Formula & Symmetry & Functional & Result \\
\hline
tetragonal Tl$_{2}$Ra$_{2}$Cu$_{2}$HgO$_{8}$ & I4mm & DFT (r2SCAN) & effective mass of holes in the a–b plane 1.8 m₀ \\
orthorhombic Rh$_{3}$PdSn$_{2}$ & Pmc2$_{1}$ & DFT (r2SCAN) & real dielectric function ε$_{1}$(633 nm) -3.9; Im(ε) at 633 nm 19 \\